Calculated properties

monoclinic MnCa5O6 (C2/m), (201) surface, terminated by half a layer of Mn over O by r2SCAN+U → Mn magnetic moment (topmost sites, within atomic spheres) 3.81 Bohr magnetons
triclinic CuBaP2O7 (P-1), (001) surface, terminated by CuPO3 over O by r²SCAN → Cu magnetic moment (topmost sites, within atomic spheres) 0.63 Bohr magnetons
hexagonal V3Sr5O13 (P63/m), (10-11) surface, terminated by half a layer of O over half a layer of Sr, O, half a layer of O and SrVO by r²SCAN → O magnetic moment (topmost sites, within atomic spheres) 0.00 Bohr magnetons
tetragonal FeTa8 (I4/mmm), (101) surface, terminated by 3 Ta over Ta2Fe by r²SCAN → Fe magnetic moment (topmost sites, within atomic spheres) 2.32 Bohr magnetons
trigonal Pd2MnO6 (P-31m), (0001) surface, terminated by 3 O over MnPd2 by r2SCAN+rVV10 → Mn magnetic moment (topmost sites, within atomic spheres) 2.55 Bohr magnetons
LiRuF6 (R-3), (0001) surface, ending in half a plane of Li over 3 F by r²SCAN → Ru magnetic moment (topmost sites, within atomic spheres) 1.55 Bohr magnetons
Pr2Mn3Sb4S12 (P-1), (-131) surface, ending in S over PrSb by r²SCAN (remark: 4f moments left out) → Mn magnetic moment (topmost sites, within atomic spheres) 4.13 Bohr magnetons
rhombohedral EuCsS2 (R-3m), (0001) surface, terminated by half a layer of Cs over S by r2SCAN+rVV10 → Eu magnetic moment (topmost sites, within atomic spheres) 6.32 Bohr magnetons
tetragonal Rh2MnZr (P4/mmm), (001) surface, terminated by half a layer of Rh over ZrMn by r²SCAN → Rh magnetic moment (topmost sites, within atomic spheres) 0.47 Bohr magnetons, Mn magnetic moment (topmost sites, within atomic spheres) 3.98 Bohr magnetons
orthorhombic CsCoCl3·2H2O (Pcca), (001) surface, terminated by 2 H over 2 Cl by r2SCAN+U → Co magnetic moment (topmost sites, within atomic spheres) 2.61 Bohr magnetons
triclinic Mn2NaH2Si3BO11 (P-1), (01-1) surface, terminated by O over H (out of HO), O, H, O (out of HO) and SiO by r2SCAN+U → Mn magnetic moment (topmost sites, within atomic spheres) 4.09 Bohr magnetons
orthorhombic InNb4Ti (Cmmm), (110) surface, terminated by half a layer of In over Nb by r²SCAN → Ti magnetic moment (topmost sites, within atomic spheres) 0.78 Bohr magnetons